Computed values

Crystal; Space group; Case; Functional; Calculated minimum direct band gap [eV]
Sr4Sb2O; I4mm, #107; +2% uniaxial deformation along [001], cell otherwise fixed; HSE06; 1.687